According to r2SCAN+rVV10 with HSE06 band edges, BaMgF4 (010) deposited on CuInS2 (101) has a valence offset (film less substrate) of -4.62 eV and a conduction offset (film less substrate) of 3.66 eV.
According to r2SCAN+rVV10, YRh2 (100) on top of WO3 (001) (remark: this method failed a lab check: work of separation) has a work of separation of 2.90 J/m².
According to r2SCAN+rVV10, TiB2 (0001) on top of Ti2C (111), lattice match 2 has a work of separation of 9.00 J/m², a shortest distance across of 2.33 Å and a contact potential of 1.46 eV.
At the r2SCAN+rVV10 with HSE06 band edges level, R-3c NaNO3(11-20) on R-3m NaLuS2(10-14) shows a valence offset (film less substrate) of -3.00 eV and a conduction offset (film less substrate) of -1.12 eV.
According to r2SCAN+rVV10, I4/mcm Mo2B(101) on C2/c Bi2Se3O10(100) (remark: this method failed a lab check: work of separation) has a work of separation of 3.16 J/m².
At the r2SCAN+rVV10 level, AgTaF6 (001) on top of monoclinic BiVO4 (010) shows a work of separation of 0.691 J/m², a shortest distance across of 2.29 Å and an interface dipole of -0.349 eV.
At the r2SCAN+rVV10 with HSE06 band edges level, HfSe3 on HfS2 (remark: this method failed a lab check: barrier for holes) shows a hole barrier from the lower sheet into the upper of -1.15 eV.
According to r2SCAN+rVV10, a WTeSe/GaS heterobilayer has a binding energy of 14.9 meV/Å², a spacing of 3.52 Å and an interface dipole of 0.0439 eV.
According to r2SCAN+rVV10, BaBiO3 (111) on top of NaAlF4 (010) has a work of separation of 0.619 J/m², a shortest distance across of 2.23 Å and an interface dipole of 0.712 eV.
According to r2SCAN, tetragonal ZrNbGa6 (P4/mmm) has a volume of 16 Å³ per atom.
According to r2SCAN+rVV10 with HSE06 band edges, NaBr (100) deposited on Ge (100) has a valence offset (film less substrate) of -3.31 eV and a conduction offset (film less substrate) of 1.36 eV.
At the r2SCAN+rVV10 level, 2H-WSe2 shows a formation energy of -0.6 eV per atom. Experimentally, it has a formation enthalpy of -190.2 kJ/mol (298.15 K, third-law evaluation of vapour pressures at 1173-1423 K, uncertainty 10 kJ/mol, Knudsen effusion).